Computed values

1. trigonal Bi$_4$Sb$_2$Te$_5$Se (P3m1, trigonal), +2% (0001) biaxial strain: SevenNet-0+D3(BJ) (machine-learned potential) strain energy 3.161 meV per atom, mean in-plane normal stress in the tension-positive convention 0.778 GPa
2. monoclinic InGaO$_3$ (C2/m, monoclinic), +0.8% (001) biaxial strain: GGA-PBEsol strain energy 1.175 meV per atom, mean in-plane normal stress in the tension-positive convention 2.175 GPa
3. trigonal WTi$_3$CN$_3$ (P3m1, trigonal), +1.5% [11$\bar{2}$0] uniaxial strain, lateral dimensions fixed: CHGNet 0.3.0 (machine-learned potential) strain energy 2.240 meV per atom, stress along the uniaxial loading direction (positive for tension) 4.760 GPa
4. InGaAlP3 (Cm), +1% uniaxial strain along [010], other dimensions held: GFN1-xTB (tight binding) strain energy 0.845 meV per atom, stress along the uniaxial loading direction (positive for tension) 1.189 GPa
5. Ti3Co3Ge2Si (P-6), -1% biaxial strain in the (0001) plane: PET-MAD-S 1.6 (machine-learned potential) strain energy 2.157 meV per atom, mean in-plane normal stress in the tension-positive convention -2.632 GPa
6. α-cristobalite SiO$_2$ (P4$_1$2$_1$2, tetragonal), -1% (100) biaxial strain: non-SCC DFTB (tight binding) strain energy 0.397 meV per atom, mean in-plane normal stress in the tension-positive convention -0.451 GPa
7. trigonal ordered Sn$_{0.25}$Si$_{0.25}$Ge$_{0.5}$ (P3m1, trigonal), uniaxial strain ε = -2.4% along [11$\bar{2}$0]: PET-MAD-S 1.6+D3(BJ) (machine-learned potential) strain energy 4.066 meV per atom, stress along the uniaxial loading direction (positive for tension) -2.219 GPa
8. trigonal WTiCN (P$\bar{3}$m1, trigonal), (0001) in-plane biaxial strain of +1.5%, no out-of-plane cell relaxation: GGA-PBE (remark: doubtful: it includes the strain energy of another functional's geometry) strain energy -6.047 meV per atom
9. hexagonal Fe$_2$Se$_3$O$_9$ (P6$_3$/m, hexagonal), uniaxial strain ε = -1.5% along [0001]: CHGNet 0.3.0 (machine-learned potential) (remark: not the ground state) strain energy 0.639 meV per atom, stress along the uniaxial loading direction (positive for tension) -0.778 GPa
10. SnGeSi4N8 (Pm), +1% biaxial strain in the (001) plane, other dimensions held: MACE-MPA-0 (machine-learned potential) strain energy 2.915 meV per atom, mean in-plane normal stress in the tension-positive convention 3.839 GPa
11. cubic Rb3Bi (Fm-3m), -1.6% uniaxial strain along [110]: PET-OMAD-S (machine-learned potential) strain energy -0.449 meV per atom, stress along the uniaxial loading direction (positive for tension) -0.054 GPa
12. trigonal Al$_6$PAs$_3$Sb$_2$ (P3m1, trigonal), +0.8% (10$\bar{1}$0) biaxial strain: SevenNet-l3i5 (machine-learned potential) strain energy 1.049 meV per atom, mean in-plane normal stress in the tension-positive convention 0.834 GPa
13. In6N2As3Sb (P3m1), -3% uniaxial strain along [11-20]: DFT-LDA strain energy 3.738 meV per atom, stress along the uniaxial loading direction (positive for tension) -1.623 GPa
14. monoclinic ordered In$_{0.5}$Al$_{0.5}$N (Cm, monoclinic), uniaxial strain ε = +1.2% along [010]: PET-OMAD-S+D3(BJ) (machine-learned potential) strain energy 1.125 meV per atom, stress along the uniaxial loading direction (positive for tension) 2.427 GPa
15. MoS$_2$, 2D sheet, both in-plane lattice constants changed by -1.2%: GGA-PBEsol strain energy 4.904 meV per atom, average in-plane stress (tensile positive) -2.199 N/m
16. monoclinic Si$_4$C (Cm, monoclinic), +0.5% (0001) biaxial strain: GFN1-xTB (tight binding) strain energy 0.518 meV per atom, mean in-plane normal stress in the tension-positive convention 1.025 GPa
17. tetragonal Hf$_2$SnSiO$_8$ (I$\bar{4}$m2, tetragonal), +1% (001) biaxial strain: GGA-PBEsol strain energy 2.577 meV per atom, mean in-plane normal stress in the tension-positive convention 3.430 GPa
18. cubic perovskite NaTaO$_3$, [110]–[001] shear strain: +4.5%: r2SCAN+SOC strain energy 6.636 meV per atom, shear stress component 3.860 GPa
19. trigonal Co$_2$PdPtNi$_2$ (P3m1, trigonal), +1.6% [0001] uniaxial strain, lateral dimensions fixed: SevenNet-0 (machine-learned potential) strain energy 3.567 meV per atom, stress along the uniaxial loading direction (positive for tension) 5.549 GPa
20. hexagonal ordered W$_{0.125}$Mo$_{0.875}$N (P$\bar{6}$m2, hexagonal), +1.6% (0001) biaxial strain: PET-OMat-S (machine-learned potential) strain energy 10.94 meV per atom, mean in-plane normal stress in the tension-positive convention 10.51 GPa
21. alpha-GaPO$_4$, -0.75% (0001) biaxial strain: SevenNet-0+D3(BJ) (machine-learned potential) strain energy 0.326 meV per atom, mean in-plane normal stress in the tension-positive convention -0.544 GPa
22. orthorhombic VTiSi$_2$ (Cmmm, orthorhombic), uniaxial strain ε = +3% along [001]: DFT-LDA (remark: doubtful) strain energy 5.325 meV per atom
23. 27R-SiC, (0001) in-plane biaxial strain of +1%, no out-of-plane cell relaxation: PET-OMat-S (machine-learned potential) strain energy 3.751 meV per atom, mean in-plane normal stress in the tension-positive convention 5.585 GPa
24. trigonal AuAg$_2$In (P3m1, trigonal), +1.2% (11$\bar{2}$0) biaxial strain: PET-OMat-S (machine-learned potential) strain energy 0.850 meV per atom, mean in-plane normal stress in the tension-positive convention 0.645 GPa
25. VS$_2$, 2D sheet, -1.5% in-plane uniaxial strain perpendicular to the shortest lattice vector: PET-OMat-S (machine-learned potential) strain energy 1.748 meV per atom, 2D uniaxial stress σ (positive in tension) -1.359 N/m
26. Si2CGe (Cm), -1% biaxial strain in the (001) plane: CHGNet 0.3.0 (machine-learned potential) (remark: doubtful: it relaxed to a cell whose proportions differ from the given one's by over 8%) strain energy 1.645 meV per atom, mean in-plane normal stress in the tension-positive convention -1.633 GPa
27. hexagonal H$_4$NF (P6$_3$mc, hexagonal), [1$\bar{1}$00]–[0001] shear strain: +4.5%: vdW-DF-cx strain energy 0.296 meV per atom, shear stress component 0.209 GPa
28. rhombohedral RuCo$_2$Ni$_2$Si$_{10}$ (R$\bar{3}$m, rhombohedral), +2% (0001) biaxial strain: GFN1-xTB (tight binding) strain energy 6.502 meV per atom, mean in-plane normal stress in the tension-positive convention 3.347 GPa
29. IrCo2 (P-3m1), -0.8% biaxial strain in the (0001) plane: SevenNet-l3i5 (machine-learned potential) strain energy 3.320 meV per atom, mean in-plane normal stress in the tension-positive convention -5.526 GPa
30. hexagonal TiO$_2$ (P6$_2$22, hexagonal), -3% (11$\bar{2}$0) biaxial strain: GGA-PBEsol strain energy 9.712 meV per atom, mean in-plane normal stress in the tension-positive convention -2.444 GPa
31. tetragonal ordered Ge$_{0.75}$Si$_{0.25}$ (P$\bar{4}$m2, tetragonal), [100]–[001] shear strain: +3%: PET-OMat-S (machine-learned potential) strain energy 3.957 meV per atom, shear stress component 1.799 GPa
32. hexagonal ScTe (P6$_3$/mmc, hexagonal), uniaxial strain ε = +3% along [0001]: DFT-LDA strain energy 3.598 meV per atom, stress along the uniaxial loading direction (positive for tension) 1.730 GPa